First-principles data

| compound | space group | system | method | remark | result |
|---|---|---|---|---|---|
| WMo | No. 65 | biaxial ε∥ = -1%, (001) plane | GGA-PBE | doubtful: the k-mesh, or the interpolation on it, may be too coarse | density of states within about 0.2 eV of the Fermi level 0.573 states/eV per atom |
| Ru2GeSi | P21/m | - | GGA-PBEsol | - | density of states within about 0.2 eV of the Fermi level 0.688 states/eV per atom |
| YPSe2Te2 | No. 187 | - | LDA | - | density of states within about 0.2 eV of the Fermi level 0.436 states/eV per atom |
| TiWCP | No. 187 | uniaxial strain ∥ [0001]: -0.5% | LAK | - | density of states within about 0.2 eV of the Fermi level 0.389 states/eV per atom |
| TiRh | No. 187 | - | GGA-PBEsol | - | density of states within about 0.2 eV of the Fermi level 1.471 states/eV per atom; mean Fermi velocity 2.638 10⁵ m/s |
| CoAl2 | No. 139 | - | GGA-PBEsol | - | density of states within about 0.2 eV of the Fermi level 0.490 states/eV per atom; mean Fermi velocity 3.228 10⁵ m/s |
| ZrMoS5 | No. 107 | at 6 gigapascals | GGA-PBE | - | density of states within about 0.2 eV of the Fermi level 0.448 states/eV per atom |
| Y2FeAlO6 | No. 225 | - | GGA-PBE | - | density of states within about 0.2 eV of the Fermi level 0.397 states/eV per atom; spin polarisation near the Fermi level -100 %; largest spin moment on one atom 0.812 μB |
| CoPd2Ni3 | No. 38 | biaxial ε∥ = -2.4%, (001) plane | GGA-PBE | - | density of states within about 0.2 eV of the Fermi level 1.353 states/eV per atom; spin polarisation near the Fermi level -75.46 %; largest spin moment on one atom 1.890 μB; energy relative to the unstrained cell 9.173 meV/atom; mean in-plane stress, positive in tension -5.262 GPa |
| TaSiC2 | P3m1 | -3.6% uniaxial strain along [0001] | GGA-PBEsol | - | density of states within about 0.2 eV of the Fermi level 0.226 states/eV per atom; energy relative to the unstrained cell 16.43 meV/atom; uniaxial stress, positive in tension -11.68 GPa |
| MoIrAgCu | No. 156 | - | GGA-PBE | - | density of states within about 0.2 eV of the Fermi level 0.488 states/eV per atom; mean Fermi velocity 5.683 10⁵ m/s; Drude plasma energy (mean over directions) 5.791 eV; Drude plasma energy (in the basal plane) 6.349 eV; resistivity times mean free path, ρλ (mean over directions) 10.23 10⁻¹⁶ Ω m²; resistivity times mean free path, ρλ (in the basal plane) 8.554 10⁻¹⁶ Ω m² |
| Sn3ZnO4 | No. 65 | - | LDA | - | density of states within about 0.2 eV of the Fermi level 0.257 states/eV per atom |